Simulation summary

Calculations on the reaction N(g) → N(surface) on N-adsorbed Si(100) (θ = 1.7 N/nm², clean starting surface: p(2×2), buckled dimers) (surface unit cell of 1.18 nm²) with HSE06//r²SCAN+rVV10 (remark: r2SCAN+rVV10 missed its lab check on metals; a rebuilt layer, which a real surface needn't reach) yield a mean reaction energy (from zero up to this coverage) of -5.96 eV.